compound; symmetry; case; method; remark; heat of formation [eV/atom]
TiCoRhSi (titanium cobalt rhodium silicide); Cmmm; superlattice with 2/2 periodicity; r²SCAN; -; -0.73
BaCaSeTe; P21/m; -; DFT-LDA; doubtful: it includes the strain energy of another functional's geometry; -1.99
ScInTeSe; Pm; 1 + 1 superlattice; GGA-PBEsol; -; -0.83
Hf2Nb2C2SeS; P-6m2; superlattice with 1/1 periodicity; WC; doubtful: it includes the strain energy of another functional's geometry; -1.10
PtCoO2 delafossite; -; -; r²SCAN; -; -1.10
Ba2CPNIBr; Pm; superlattice with 2/2 periodicity; r²SCAN; -; -1.44
LaAu4In intermetallic; F-43m; -; GGA-PBEsol; -; -0.50
Ba2Ca4SeTe5; C2/m; -; GGA-PBEsol; -; -1.71
Cu2SiGeAs2S2; R3m; superlattice with 2/2 periodicity; DFT-LDA; doubtful: it includes the strain energy of another functional's geometry; -0.28
Hf3Zr3PtPd intermetallic; R-3; superlattice with 2/2 periodicity; PET-OMat-S (machine-learned potential); -; -0.42
TiNiPt2Al2 intermetallic; Amm2; -; GGA-PBEsol; -; -0.77
BaMgSbH; P4/nmm; -; SOGGA; -; -0.72
TaIrP (tantalum iridium phosphide); Pnma; -; r²SCAN; -; -0.69
HgCu2SbSe2S2; Fmm2; superlattice with 1/1 periodicity; r²SCAN; -; -0.20
Nb3S; Pm-3n; -; PET-OMAD-S (machine-learned potential); -; -0.24
Ag2ZnCdInGa; Pm; superlattice with 1/1 periodicity; r²SCAN+SOC; doubtful: it includes the strain energy of another functional's geometry; 0.05
HfRuGe (hafnium ruthenium germanide); P-6m2; -; AM05; -; -0.59
TiNb2; Cmcm; -; HSE; -; 0.08
SiP; -; sheet; r²SCAN+D3(BJ); -; -0.12
RuB; P-6m2; -; HSE; doubtful: it includes the strain energy of another functional's geometry; -0.46
KBiSTe; P21/m; -; r²SCAN; doubtful: it includes the strain energy of another functional's geometry; -0.81
AgAuCu2Co2Sn2; Pmmm; superlattice with 2/2 periodicity; HSE; doubtful: the cell isn't fully relaxed; -0.01
Sr2MgZnN (strontium magnesium zinc nitride); P4/mmm; -; GGA-PBEsol; -; -0.35
KAlSb (potassium aluminum antimonide); C2/m; -; GGA-PBEsol; -; -0.29
YScAu2Cd2 intermetallic; P4/mmm; superlattice with 1/1 periodicity; r²SCAN; -; -0.59
MgZn3Hg2S2Se4; Cm; -; HSE; -; -0.77
Hf2Zr2RuRh3; Cm; 2 + 2 superlattice; GGA-PBEsol; -; -0.78
HfTiPd2Ni2Al2; P-4m2; superlattice with 1/1 periodicity; HSE; doubtful: it includes the strain energy of another functional's geometry; -0.76
FeCoRuGe (iron cobalt ruthenium germanide); P3m1; superlattice with 3/3 periodicity; TM; doubtful: it includes the strain energy of another functional's geometry; -0.25
Hf4WRu; P4/mmm; -; GGA-PBEsol; -; -0.16
YGaSiGe; P4/mmm; 1 + 1 superlattice; SevenNet-0 (machine-learned potential); -; -0.43
Sc4AuCuAgCd; R-3m; 2 + 2 superlattice; GGA-PBEsol; -; -0.43